DFT results

orthorhombic ordered W0.5Mo0.5 (Cmmm), ε_biax = +1% in the (001) plane / DFT (PBE) / volume 16.2 Å³ per atom
monoclinic Mg6ZnO7 (C2/m) / SevenNet-l3i5 (machine-learned potential) / volume 9.7 Å³ per atom
orthorhombic manganese selenate (Cmcm), magnetic moments reversed on every other (001) plane / MS2 (remark: doubtful: it includes the strain energy of another functional's geometry) / energy relative to the ferromagnetic start -19.83 meV per Mn atom
4H-germanium, ε_biax = -1.5% in the (0001) plane / PET-OMAD-S (machine-learned potential) / lowest optical phonon at the zone centre (negative if imaginary) 47.46 cm⁻¹